{"formula": "polar orthorhombic (Pca21) Hf0.5Zr0.5O2 with Ga on 6.25% of the cation sites and compensating vacancies on 1.56% of the O sites", "case": "(111) film at +2% biaxial strain, one quasi-random Hf15Zr15Ga2O63 cell, uniform polarization reversal with the polar and spacer layers swapping roles", "xc": "r2SCAN+rVV10", "remark": "this method missed its lab check; probably an upper bound; real films switch at far lower fields", "forward intrinsic coercive field (maximum-slope estimate from the switching path) [MV/cm]": 8.5, "intrinsic coercive field from max. dE/dP along the path, backward switching [MV/cm]": 2.4}